DFT results

| formula | symmetry | system | theory | remark | result |
|---|---|---|---|---|---|
| CdMg3Te4 | Pmm2 | - | optB88-vdW | - | harmonic average of the effective mass of holes over crystal directions 0.416 m0 |
| AgCu | P2_1/m | (001) slab, 17.9 Å film | GAM | doubtful: it includes the strain energy of another functional's geometry | surface formation energy 0.96 J m-2 |
| MnCo5Al4 | P4/mmm | neutral interstitial C atom (C_i), 40-atom cell | r²SCAN | doubtful | density of states within about 0.4 eV of the Fermi energy 0.324 states/eV per atom; spin polarization P close to the Fermi level 32.63 %; total spin magnetic moment of the cell 20.14 μ_B; largest single-site spin moment (m_max) 3.461 μ_B |
| Ga2GeO5 | Pnnm | Se substituting for O (site 2 of 4), 1 in 20 | HSE06 | - | substitution energy 3.95 eV |
| Nb2V2CN3 | P3m1 | (11-20) surface, 7.2 Å film | r²SCAN | doubtful | surface formation energy 2.65 J m-2 |
| vanadium ditelluride | R3m | free-standing 2D crystal, 2 layers | r2SCAN+D3(BJ) | - | magnetic moment per atom 0.33 μB/atom |
| cesium hexafluoroiodate(V) | R-3 | - | PET-MAD-S 1.6 (machine-learned potential) | without LO-TO splitting | highest phonon wavenumber at q = 0 (without LO–TO splitting) 569 cm-1 |
| Sn4GeSe5 | I4 | Pb substituting for Ge, 1 in 4 | r²SCAN | - | substitution energy -1.04 eV |